DFT results

formula & functional & remark & result \\
\hline
single Ru adatom on one pseudomorphic layer of Ni grown on Cu(111) & transition-state theory on RPBE with PBEsol's prefactor & not checked against measurements; the added element's arrangement is assumed; only a scale, as the barrier is under 3 kT & rate per path of hopping in the easiest direction (250 °C) 3.1e+11 s⁻¹; rate per path of hopping in the easiest direction (400 °C) 5e+11 s⁻¹ \\
a single Cl adatom on graphene & transition-state theory on r2SCAN+rVV10 & this method missed its lab check on barriers; only a scale, as the barrier is under 3 kT & rate per path of hopping in the easiest direction (25 °C) 5e+11 s⁻¹; rate per path of hopping in the easiest direction (100 °C) 5.5e+11 s⁻¹; rate per path of hopping in the easiest direction (250 °C) 6.1e+11 s⁻¹; rate per path of hopping in the easiest direction (400 °C) 6.4e+11 s⁻¹ \\
a single Rh adatom on Rh(111) with Ti in a quarter of its top layer & transition-state theory on r2SCAN+rVV10 with PBEsol's prefactor & not checked against measurements; the program warned about an electronic state; the slab's magnetism may be an artefact; the added element's arrangement is assumed & rate per path of hopping in the easiest direction (25 °C) 7800 s⁻¹; rate per path of hopping in the easiest direction (100 °C) 370000 s⁻¹; rate per path of hopping in the easiest direction (250 °C) 3.1e+07 s⁻¹; rate per path of hopping in the easiest direction (400 °C) 3.6e+08 s⁻¹ \\
lone Ir adatom on Ir(111) strained biaxially by −1.5% & transition-state theory on PBEsol with r2SCAN+rVV10's prefactor & not checked against measurements & rate per path of hopping in the easiest direction (25 °C) 4.4e+06 s⁻¹; rate per path of hopping in the easiest direction (100 °C) 5.9e+07 s⁻¹; rate per path of hopping in the easiest direction (250 °C) 1.2e+09 s⁻¹; rate per path of hopping in the easiest direction (400 °C) 6e+09 s⁻¹ \\
a single Mo adatom on one layer of pseudomorphic Mo on Ta(110) & transition-state theory on r2SCAN+rVV10 & not checked against measurements; the added element's arrangement is assumed & rate per path of hopping in the easiest direction (25 °C) 6.5 s⁻¹; rate per path of hopping in the easiest direction (100 °C) 1200 s⁻¹; rate per path of hopping in the easiest direction (250 °C) 490000 s⁻¹; rate per path of hopping in the easiest direction (400 °C) 1.4e+07 s⁻¹ \\
single Mo adatom on Mo(110) with a 3:1 Mo:Ni mixed surface layer & transition-state theory on PBEsol with r2SCAN+rVV10's prefactor & not checked against measurements; the added element's arrangement is assumed & rate per path of hopping in the easiest direction (25 °C) 4.6e-06 s⁻¹; rate per path of hopping in the easiest direction (100 °C) 0.018 s⁻¹; rate per path of hopping in the easiest direction (250 °C) 210 s⁻¹; rate per path of hopping in the easiest direction (400 °C) 39000 s⁻¹ \\
a single Cu adatom on Ag(111) & transition-state theory on r2SCAN+rVV10 & this method missed its lab check on barriers; only a scale, as the barrier is under 3 kT & rate per path of hopping in the easiest direction (100 °C) 1.6e+11 s⁻¹; rate per path of hopping in the easiest direction (250 °C) 3.4e+11 s⁻¹; rate per path of hopping in the easiest direction (400 °C) 5e+11 s⁻¹ \\
a single Co adatom on one layer of pseudomorphic Rh on Ru(0001) & transition-state theory on PBEsol with r2SCAN+rVV10's prefactor & not checked against measurements; the added element's arrangement is assumed & rate per path of hopping in the easiest direction (25 °C) 2.2e+08 s⁻¹; rate per path of hopping in the easiest direction (100 °C) 1.3e+09 s⁻¹; rate per path of hopping in the easiest direction (250 °C) 1.1e+10 s⁻¹; rate per path of hopping in the easiest direction (400 °C) 3.3e+10 s⁻¹ \\
isolated Cl atom adsorbed on the clean α-Al$_{2}$O$_{3}$(0001) surface & transition-state theory on rev-vdW-DF2 with r2SCAN+rVV10's prefactor & the same calculation in r2SCAN+rVV10 missed its lab check on barriers & rate per path of hopping in the easiest direction (25 °C) 4.4e-07 s⁻¹; rate per path of hopping in the easiest direction (100 °C) 0.0027 s⁻¹; rate per path of hopping in the easiest direction (250 °C) 56 s⁻¹; rate per path of hopping in the easiest direction (400 °C) 14000 s⁻¹ \\
single Mo adatom on Pb-substituted W(110) (Pb in 1/4 of the top layer) & transition-state theory on RPBE with r2SCAN+rVV10's prefactor & not checked against measurements; the adatom is metastable, as it's lower once it enters or rearranges the surface; the added element's arrangement is assumed & rate per path of hopping in the easiest direction (25 °C) 2.5e-16 s⁻¹; rate per path of hopping in the easiest direction (100 °C) 1.4e-10 s⁻¹; rate per path of hopping in the easiest direction (250 °C) 0.00046 s⁻¹; rate per path of hopping in the easiest direction (400 °C) 1.9 s⁻¹ \\
single Cu adatom on Ag-substituted Co(0001) (Ag in 1/4 of the top layer) & transition-state theory on RPBE & not checked against measurements; the added element's arrangement is assumed & rate per path of hopping in the easiest direction (25 °C) 470000 s⁻¹; rate per path of hopping in the easiest direction (100 °C) 1e+07 s⁻¹; rate per path of hopping in the easiest direction (250 °C) 3.4e+08 s⁻¹; rate per path of hopping in the easiest direction (400 °C) 2.4e+09 s⁻¹ \\
Cl adatom on bare TiN(100) & transition-state theory on r2SCAN+rVV10 & this method missed its lab check on barriers; the program warned about an electronic state & rate per path of hopping in the easiest direction (25 °C) 4e+06 s⁻¹; rate per path of hopping in the easiest direction (100 °C) 5.6e+07 s⁻¹; rate per path of hopping in the easiest direction (250 °C) 1.2e+09 s⁻¹; rate per path of hopping in the easiest direction (400 °C) 6.2e+09 s⁻¹ \\
single Al adatom on Al(111) with a 3:1 Al:Zn mixed surface layer & transition-state theory on r2SCAN+rVV10 & not checked against measurements; the added element's arrangement is assumed; only a scale, as the barrier is under 3 kT & rate per path of hopping in the easiest direction (250 °C) 2.1e+11 s⁻¹; rate per path of hopping in the easiest direction (400 °C) 3.9e+11 s⁻¹ \\
individual ruthenium atom adsorbed on Si(111) whose outermost atoms are each terminated by one fluorine atom & transition-state theory on r2SCAN+rVV10 & this method missed its lab check on barriers; the search for paths was incomplete; a saddle lies slightly off the traced path; it lies within the top layers, so is no ordinary adatom; may depend on the cell and k-mesh; assumes that the spin changes freely along the path; an idealized termination; the prefactor is assumed, and may be tenfold off & rate per path of hopping in the easiest direction (25 °C) 1.1e-16 s⁻¹; rate per path of hopping in the easiest direction (100 °C) 8e-11 s⁻¹; rate per path of hopping in the easiest direction (250 °C) 0.00044 s⁻¹; rate per path of hopping in the easiest direction (400 °C) 2.5 s⁻¹ \\
isolated Ta adatom on Ni(111) & transition-state theory on r2SCAN+rVV10 with RPBE's prefactor & this method missed its lab check on barriers & rate per path of hopping in the easiest direction (25 °C) 1.3e+10 s⁻¹; rate per path of hopping in the easiest direction (100 °C) 3.7e+10 s⁻¹ \\
isolated Ru adatom on V(110) & transition-state theory on PBEsol & the same calculation in r2SCAN+rVV10 missed its lab check on barriers & rate per path of hopping in the easiest direction (25 °C) 1.2e+06 s⁻¹; rate per path of hopping in the easiest direction (100 °C) 2.1e+07 s⁻¹; rate per path of hopping in the easiest direction (250 °C) 5.3e+08 s⁻¹; rate per path of hopping in the easiest direction (400 °C) 3.2e+09 s⁻¹ \\